Simulation summary

Formula & Space group & Functional & Remark & Result & expt. \\
\hline
SrTlIn$_2$ & P4/mmm, tetragonal & r²SCAN+rVV10 & - & hyperbolic bandwidth 0.00 eV; metric chroma (C*) 2; perceptual lightness L* 92; a* (redness/greenness) -1; color coordinate b* 2; lowest plasma energy ħω_p over all polarisations 7.29 eV & - \\
Na2PbSCl2 & I4/mmm & r2SCAN meta-GGA & without LO-TO splitting & highest Γ-point phonon frequency 194 1/cm & - \\
Hg$_2$(CN)Cl & P4mm, tetragonal & r²SCAN+rVV10 & - & lowest Γ-point optical vibrational wavenumber 18 1/cm; highest Γ-point phonon frequency including LO–TO splitting 2264 1/cm & - \\
scandium mononitride (ScN) & P6$_3$/mmc, hexagonal & r2SCAN meta-GGA & - & ρ$_{calc}$ 4.30 g/cm3; crystal binding energy relative to isolated atoms 6.50 eV/atom & ScN (cubic, Fm-3m): density = 4.21 g/cm³ (theoretical (fully dense) density); ScN (rock-salt, Fm-3m): cohesive energy = 6.7 eV per atom \\